the reaction SiF2I* → SiF2* + I* on Si-terminated NiSi2(111)
functional: rev-vdW-DF2
remark: not checked against measurements
reaction energy (each species adsorbed separately): 0.03 eV

Ru(0001), with a full layer of H in fcc hollows, reaction H2 → H* + H*, 1.01 nm² cell
functional: r2SCAN+rVV10
remark: not checked against measurements; the product is barely a minimum
reaction energy (from the separated reactants to the adsorbed products): 0.68 eV

the reaction Al(C2H5)2(Cp)* → Al(C2H5)2* + (Cp)* on Al/Ni-terminated NiAl(110)
functional: rev-vdW-DF2
remark: this method puts whole depositions too far uphill
reaction energy (each species adsorbed separately): -0.29 eV

clean W(110) surface, reaction MoOCl4 → MoOCl3* + Cl* at a full inhibitor layer of 3-hexyne (bound by hexyne → C6H9* + ½ H2; 3.4 per nm²), less one molecule per cell,, 1.48 nm² of surface per supercell
functional: rev-vdW-DF2//r2SCAN+rVV10
remark: not checked against measurements; its electronic state is in doubt
reaction energy (from the separated reactants to the adsorbed products): -4.92 eV

clean Pt(111) surface, reaction SiMe3(NMe2) → SiMe3* + NMe2* (SiMe3(NMe2) = (dimethylamino)trimethylsilane), 1.07 nm² of surface per supercell
functional: r2SCAN+rVV10
remark: not checked against measurements; its electronic state is in doubt
reaction energy (from the separated reactants to the adsorbed products, with the surface annealed): -1.86 eV

H$_2$O(a) → OH(a) + H(a) on the Mo(110) surface with a preadsorbed oxygen density of 15.2 atoms/nm², slab area 1.12 × 10⁻¹⁴ cm² per cell
functional: r2SCAN+rVV10//rev-vdW-DF2
remark: not checked against measurements; the surface itself rearranges
reaction energy (each species adsorbed separately): 1.01 eV

dissociation step *Al(C$_2$H$_5$)$_3$ → *Al(C$_2$H$_5$)$_2$ + *C$_2$H$_5$ on the (110) facet of CoAl terminated by both Al and Co
functional: rev-vdW-DF2
remark: this method puts whole depositions too far uphill
reaction energy (each species adsorbed separately): -0.58 eV

clean Si(001)-(2×1) apart from the reaction site, reaction BH* → B* + H* (decomposition of an adsorbed fragment; the group's H moves to a surface Si atom that is two bonds from its site) bridging the two atoms of one dimer (Si and Si), slab model with a 2.36 nm² lateral cell
functional: RPBE//r2SCAN+rVV10
remark: not checked against measurements
reaction energy: 0.70 eV

amorphous SiBCN with 8 at.% H (Si$_{28}$B$_{24}$N$_{54}$C$_8$H$_{10}$ model), reaction B-N + HF → B-F + H-N of one molecule with one B-N bond, lowest-lying among such bonds considered
functional: rev-vdW-DF2 on r2SCAN+rVV10 geometries
remark: the same calculation in r2SCAN+rVV10 missed its lab check on reaction energies; the glass is a bond-switching model; this glass's gap and easiest reactions may be those of defects; the attacked bond doesn't fully break
reaction energy (from the free gas and the empty glass, negative if favourable): -2.54 eV

the reaction CH3C(CH2)CH2* → tmm* + H* on Al-terminated RuAl(100), tmm: trimethylenemethane
functional: optB88-vdW//rev-vdW-DF2
remark: not checked against measurements
reaction energy (each species adsorbed separately): -0.15 eV

surface step CH$_3$C(CH)O* + O* → CH$_3$C(C)O* + OH* on the (111) face of copper
functional: RPBE//rev-vdW-DF2
remark: not checked against measurements
reaction energy (each species adsorbed separately): 0.28 eV

non-crystalline Zr$_2$Al$_2$O$_7$, reaction Zr-O + HF → Zr-F + H-O of one molecule with one Zr-O bond, averaged over 2 representative bonds
functional: PBE0-D3(BJ) on r2SCAN+rVV10 geometries
remark: the same calculation in r2SCAN+rVV10 missed its lab check on reaction energies; a learned potential made the glass; the search is unsure in glasses with a metal; many such bonds gave no path; at some sites the attacked bond doesn't fully break
reaction energy (from the free gas and the empty glass, negative if favourable): 0.26 eV

hydroxylated wurtzite ZnO(0001) surface with a bridging OH density of 5.6 nm⁻², reaction O-ZnEt* + O3 → O-Zn(OOOEt)* (oxidant's insertion; following O-H* + ZnEt2 → O-ZnEt* + C2H6; the grafted Zn is bonded to one O and one OH of the surface), slab model with a 1.08 nm² lateral cell
functional: RPBE//r2SCAN+rVV10
remark: not checked against measurements; the polar slab has an unscreened field
reaction energy (from the separated reactants to the product): -2.25 eV

CH$_3$NH$_2$* dissociation to CH$_2$NH$_2$* + H* at the (111) surface of rhodium
functional: optB88-vdW//rev-vdW-DF2
remark: not checked against measurements
reaction energy (each species adsorbed separately): -0.01 eV

AlF$_3$(ads) → AlF$_2$(ads) + F(ads) on Al-terminated Al$_3$Ti(110)
functional: RPBE//rev-vdW-DF2
remark: this method puts whole depositions too far uphill
reaction energy (each species adsorbed separately): 0.50 eV

amorphous MoO$_3$ surface bearing 4.1 OH groups per square nanometer, a model of the native oxide on Mo metal, reaction MoCl5 → MoCl4* + Cl*, 1.46 nm² of surface per supercell
functional: r2SCAN+rVV10
remark: not checked against measurements; one patch of a glass that a learned potential made
reaction energy (from the separated reactants to the adsorbed products, with the surface annealed): -1.24 eV